DFT results

Calculations on Mg2Y [I4/mmm, no. 139] with HSE yield a Debye temperature ΘD from the average sound velocity of 316.9 K.